Computed values

ScZrGa (No. 129)
functional: SevenNet-l3i5 (machine-learned potential)
remark: doubtful: it relaxed to a cell whose proportions differ from the given one's by over 8%
cell volume per atom: 21 Å^3/atom

Cd$_{2}$MgZn$_{3}$Te$_{6}$ (No. 1)
functional: GGA-PBEsol
harmonic mean of the directional hole effective masses: 0.202 mₑ
Voigt–Reuss–Hill shear modulus: 17.54 GPa
polycrystalline Young's modulus (Hill): 46.49 GPa
Γ-point frequency of the computational cell's topmost phonon branch: 254.6 cm⁻¹
energy relative to the composition-weighted average of CdZn$_{2}$Te$_{3}$ and CdMg$_{2}$Te$_{3}$ in their Imm2 forms: 5.754 meV/atom
Poisson's ratio from the Hill-averaged bulk and shear moduli: 0.325

ZnAlBiTe (No. 8)
functional: HSE
cell volume per atom: 31 Å^3/atom

Ga$_{2}$BP$_{3}$ (No. 36), -1.5% uniaxial strain along [010]
functional: LC-ωPBE
theoretical minimum direct energy gap: 6.720 eV